We ran r²SCAN+rVV10 on Ba4PtAu (space group C2/m) and found that its DOS near E_F (about ±0.2 eV) is 0.694 states/eV per atom. We ran hybrid DFT (HSE06) on hexagonal HfAuZn₄ (space group P6/mmm) (ε_[0001] = -0.8%, uniaxial) and found that its DOS near E_F (about ±0.2 eV) is 0.284 states/eV per atom. When AuGa4Sb (space group R-3m) (on the lattice of AuSn4Sb) is calculated with DFT (r2SCAN), the DOS near E_F (about ±0.2 eV) is 0.445 states/eV per atom. When trigonal Pt₂Ni₃Pb₄ (space group P3m1) ((0001)-plane biaxial strain: -2.25%, cell clamped out of plane) is calculated with DFT (PBEsol), the DOS near E_F (about ±0.2 eV) is 0.498 states/eV per atom, the energy difference ΔE with respect to the unstrained lattice is 16.92 meV per atom and the mean in-plane stress σ_∥ (positive = tensile) is -6.906 GPa. When rhombohedral In₃O (space group R-3c) is calculated with DFT (r2SCAN), the DOS near E_F (about ±0.2 eV) is 0.275 states/eV per atom. When TiIr3SiGe (space group P-6m2) is calculated with mBEEF, the DOS near E_F (about ±0.2 eV) is 0.790 states/eV per atom. When monoclinic Cu₂ZnSi₂ (space group C2/m) ((001)-plane biaxial strain: +2%, cell clamped out of plane) is calculated with r²SCAN-L, the DOS near E_F (about ±0.2 eV) is 0.317 states/eV per atom. When tetragonal Li₄RuO₄ (space group I4/m) is calculated with hybrid DFT (HSE06), the DOS near E_F (about ±0.2 eV) is 0.215 states/eV per atom, the spin polarisation near the Fermi level is 84.18 % and the maximum spin magnetic moment on a single atom is 1.731 Bohr magnetons.